trigonal W2V2S5Se3 (P3m1), neutral fluorine interstitial defect, 36-atom cell; r2SCAN+D3(BJ); maximum atomic displacement in the host lattice: 0.589 Å
tetragonal ScSi2NbO8 (I-4), neutral fluorine interstitial defect, 48-atom cell; r²SCAN; maximum atomic displacement in the host lattice: 1.030 Å
orthorhombic Sr4MoAlO8 (Cmmm), neutral oxygen-site vacancy (next to 1 Mo), 28-atom cell; r²SCAN; maximum atomic displacement in the host lattice: 0.091 Å
Zr6NO2 (Pnnm), neutral N interstitial, 36-atom cell; r²SCAN; maximum atomic displacement in the host lattice: 0.096 Å
rhombohedral KNa2Au3P2 (R-3m), neutral potassium-on-gold antisite, 32-atom cell; r²SCAN; maximum atomic displacement in the host lattice: 0.722 Å
6H-BaFeO3 (P6_3/mmc), neutral native oxygen interstitial, 30-atom cell; r²SCAN; maximum atomic displacement in the host lattice: 0.217 Å
monoclinic Y4Co4Ga (C2/m), neutral native cobalt interstitial, 27-atom cell; GGA-PBEsol; maximum atomic displacement in the host lattice: 0.364 Å
tetragonal Pt5TlP (P4/mmm), neutral thallium-on-platinum antisite (11-fold site), 28-atom cell; r²SCAN; maximum atomic displacement in the host lattice: 0.195 Å
monoclinic HfZrSn2S8 (C2/m), neutral native hafnium interstitial, 24-atom cell; r²SCAN (remark: doubtful: a label or description may not fit the structure that was computed); maximum atomic displacement in the host lattice: 3.592 Å
hexagonal Hf4SeS (P-6m2), neutral oxygen interstitial defect, 24-atom cell; r²SCAN; maximum atomic displacement in the host lattice: 0.083 Å
rhombohedral KInH (R-3m), neutral krypton interstitial defect, 24-atom cell; r²SCAN; maximum atomic displacement in the host lattice: 0.084 Å
tetragonal MgZr2Al (I4/mmm), neutral hydrogen interstitial defect, 32-atom cell; r²SCAN; maximum atomic displacement in the host lattice: 0.094 Å
Rb2ReFCl5 (I4mm), neutral Re vacancy, 36-atom cell; r²SCAN; maximum atomic displacement in the host lattice: 0.867 Å
monoclinic Ba8RhAu2Cu (P2/m), neutral native copper interstitial, 24-atom cell; r²SCAN; maximum atomic displacement in the host lattice: 0.554 Å
tetragonal RuNi6Zn (P4/mmm), neutral hydrogen interstitial defect, 32-atom cell; r²SCAN; maximum atomic displacement in the host lattice: 0.045 Å
tetragonal CuIn (I4/m), neutral helium interstitial defect, 24-atom cell; r²SCAN; maximum atomic displacement in the host lattice: 0.077 Å
tetragonal VMnNi14 (P4/mmm), neutral hydrogen interstitial defect, 32-atom cell; GGA-PBEsol; maximum atomic displacement in the host lattice: 0.036 Å
BaIrAlO6 (P312), neutral Ar interstitial, 54-atom cell; r²SCAN; maximum atomic displacement in the host lattice: 0.406 Å
tetragonal Ba2Ag4BiAs3 (P-4m2), neutral krypton interstitial defect, 30-atom cell; r²SCAN; maximum atomic displacement in the host lattice: 1.390 Å
monoclinic SrMg6La5 (C2/m), neutral magnesium-site vacancy (next to 6 La, 6 Mg and 2 Sr), 24-atom cell; r²SCAN; maximum atomic displacement in the host lattice: 0.200 Å
Ti2W (I4/mmm), neutral B interstitial, 27-atom cell; r²SCAN; maximum atomic displacement in the host lattice: 0.463 Å
monoclinic SrCa2PbTe4 (P2/m), neutral native strontium interstitial, 32-atom cell; r²SCAN; maximum atomic displacement in the host lattice: 3.340 Å
MgNi2O5 (C2221), neutral Mg interstitial, 32-atom cell; r²SCAN; maximum atomic displacement in the host lattice: 1.114 Å
Y2Co3Ge (R-3m), neutral C interstitial, 24-atom cell; r²SCAN; maximum atomic displacement in the host lattice: 0.421 Å